Simulation summary

[rev-vdW-DF2] dissociation of adsorbed SiCl3CH3 into adsorbed SiCl2CH3 and Cl on the Co/Si-terminated CoSi2(110) surface: d(Si–Cl) at the transition state for the bond being cleaved = 2.32 Å, abs(ν_imag) at the TS, rigid slab = 31 cm-1, q_ads(TS), net Bader charge = -0.35 e, zero-point energy correction to the forward activation energy = -0.03 eV
[rev-vdW-DF2] SiCl4* → SiCl3* + Cl* elementary reaction on Si-terminated NiSi2 ((111) facet) with an Cl precoverage of 5.2 per nm², 1.15 nm² cell: d(Si–Cl) at the transition state for the bond being cleaved = 2.52 Å, abs(ν_imag) at the TS, rigid slab = 143 cm-1, q_ads(TS), net Bader charge = -0.38 e, zero-point energy correction to the forward activation energy = -0.04 eV
[rev-vdW-DF2] the reaction SiH3Cl* → SiH3* + Cl* on Si-terminated NbSi2(10-12) precovered with 5.2 I per nm², 1.53 nm² cell (remark: the saddle has no imaginary mode on a rigid slab; the surface itself rearranges; the layer rearranges into a higher form than its reference, and a lower one may exist): d(Si–Cl) at the transition state for the bond being cleaved = 2.92 Å, q_ads(TS), net Bader charge = -0.80 e, zero-point energy correction to the forward activation energy = -0.06 eV